DFT results

Calculations on TaMnO₄ (space group P-1, #2) with HSE06 hybrid DFT yield a mean atomic volume of 11.0 A^3/atom.
With HSE06 with spin-orbit coupling where it matters, over all directions, we obtain for MoIn₆O₁₂ (space group R-3, #148) a conduction-band effective mass of 4.26 m0.